Computed values

- Zn$_6$SSe$_5$ [P1], N$_{Se}$ (site 2 of 5), substitution level 1/10: PET-OMAD-S+D3(BJ) (machine-learned potential) substitution energy E$_{sub}$ 2.06 eV
- SnSSe [P63mc], As substituting for Se, under +0.75% of biaxial strain in the (0001) plane (on the ordered crystal's own axes), 1 in 8: PET-OMat-S (machine-learned potential) (remark: doubtful: it includes the strain energy of another functional's geometry) substitution energy E$_{sub}$ 1.46 eV
- ordered Cd$_{0.8}$Zn$_{0.2}$Te [Cm], Sb$_{Te}$ (site 5 of 5), substitution level 1/15: LDA (remark: doubtful: it includes the strain energy of another functional's geometry) substitution energy E$_{sub}$ 1.41 eV
- HfZrGe$_2$O$_8$ [I-4], Ga$_{Ge}$ (site 1 of 2), substitution level 1/4: PET-OMat-S (machine-learned potential) substitution energy E$_{sub}$ 1.42 eV
- NaBiTe$_2$ [R-3m], Sn$_{Bi}$, substitution level 1/7: PBE substitution energy E$_{sub}$ 0.42 eV
- HfSeTe [P3m1], Bi$_{Se}$, substitution level 1/9: PBE+D3(BJ) substitution energy E$_{sub}$ 2.46 eV
- defect chalcopyrite ZnGa$_2$Te$_4$, Si$_{Ga}$ (site 1 of 2), substitution level 1/10: PBE (remark: doubtful) substitution energy E$_{sub}$ 1.55 eV
- Ta6Ni16Si7 [Fm-3m], Bi substituting for Si (site 1 of 2), 1 in 7: PET-OMat-S (machine-learned potential) substitution energy E$_{sub}$ 4.65 eV
- Mo$_3$GeSi$_5$ [Fmm2], As$_{Si}$ (next to 3 Ge, 5 Mo and 2 Si), substitution level 1/15: r2SCAN substitution energy E$_{sub}$ 1.00 eV
- hcp Al [P6$_3$/mmc], In$_{Al}$, substitution level 1/48: r2SCAN substitution energy E$_{sub}$ 0.93 eV
- WMoGe$_2$Si$_2$ [P4mm], Nb$_{W}$, substitution level 1/4: SCAN (remark: doubtful: it includes the strain energy of another functional's geometry) substitution energy E$_{sub}$ -0.86 eV
- ordered Sn$_{0.125}$Si$_{0.375}$Ge$_{0.5}$ [Amm2], As$_{Ge}$ (next to 2 Si and 2 Sn), substitution level 1/16: PET-OMat-S (machine-learned potential) substitution energy E$_{sub}$ -0.06 eV
- ordered Si$_{0.5}$Ge$_{0.25}$Sn$_{0.25}$ [Pmm2], Ga$_{Si}$ (next to 2 Si and 2 Sn), in-plane biaxial strain of -2.4%, (001)-oriented ({001} in the tetragonal setting), 1 of 16 sites doped: LDA (remark: doubtful) substitution energy E$_{sub}$ 0.00 eV
- In2AlGaSb3As [P1], Si substituting for In (next to 1 As and 3 Sb), 1 in 8: PBEsol (remark: doubtful) substitution energy E$_{sub}$ 0.91 eV
- B20 CoGe, Ga$_{Ge}$, substitution level 1/16: PET-OMAD-S (machine-learned potential) substitution energy E$_{sub}$ -0.15 eV
- PbSnSe$_2$ [R-3m], Ga$_{Sn}$, substitution level 1/7: PBE (remark: doubtful) substitution energy E$_{sub}$ 0.16 eV
- orthorhombic BaTiO$_3$, N$_{O}$ (next to 2 Ti), substitution level 1/18: PBE substitution energy E$_{sub}$ 5.01 eV
- K$_2$PdCl$_4$ [P4/mmm], Bi$_{Pd}$, substitution level 1/4: SCAN (remark: doubtful: it includes the strain energy of another functional's geometry) substitution energy E$_{sub}$ 0.35 eV
- zinc-blende CdTe [F-43m], Al substituting for Cd, 1 in 16: r2SCAN substitution energy E$_{sub}$ 1.20 eV
- TiSiC$_2$ [P6$_3$mc], N$_{C}$ (next to 1 Si and 3 Ti), substitution level 1/16: PBEsol (remark: doubtful: it includes the strain energy of another functional's geometry) substitution energy E$_{sub}$ -2.64 eV
- Ca$_2$SiCO$_6$ [R32], Mg$_{Ca}$, substitution level 1/8: PBE substitution energy E$_{sub}$ 1.47 eV
- Fe$_3$Co$_2$Ni [P4/mmm], Pd$_{Ni}$, substitution level 1/4: revTPSS (remark: doubtful: it includes the strain energy of another functional's geometry) substitution energy E$_{sub}$ 0.37 eV
- Fe [I4/mmm], Ru substituting for Fe, 1 in 32: PBE substitution energy E$_{sub}$ 0.26 eV
- SnSi$_5$C$_6$ [P3m1], P$_{Si}$ (site 1 of 5), substitution level 1/15: MACE-MPA-0 (machine-learned potential) substitution energy E$_{sub}$ 1.26 eV
- BaCu$_2$As$_2$ [I4/mmm], Co$_{Cu}$, substitution level 1/10: PBEsol substitution energy E$_{sub}$ -0.20 eV
- NbMoPt$_4$Si$_6$ [Pm], Co$_{Pt}$ (site 3 of 4), substitution level 1/8: PBEsol substitution energy E$_{sub}$ 0.96 eV
- fcc Ru, Fe$_{Ru}$, substitution level 1/27: PBEsol substitution energy E$_{sub}$ 0.25 eV
- GaAl3N4 [Pm], Zn substituting for Al (site 2 of 6), 1 in 12: PBEsol substitution energy E$_{sub}$ 4.47 eV
- CdSn$_2$O$_3$ [C2/m], Cl$_{O}$ (next to 1 Cd and 3 Sn), substitution level 1/18: r²SCAN+rVV10 (remark: doubtful: it includes the strain energy of another functional's geometry) substitution energy E$_{sub}$ 2.36 eV
- TiMoSi$_4$ [F222], Nb$_{Mo}$, substitution level 1/6: PET-MAD-S 1.6 (machine-learned potential) substitution energy E$_{sub}$ -0.43 eV
- Si$_3$Ge$_2$Sn [P3m1], Al$_{Si}$ (next to 3 Si and 1 Sn), substitution level 1/12: PW91 (remark: doubtful: it includes the strain energy of another functional's geometry) substitution energy E$_{sub}$ -0.15 eV
- FeNi$_2$ [I4/mmm], Pt$_{Fe}$, substitution level 1/9: PBE substitution energy E$_{sub}$ -0.24 eV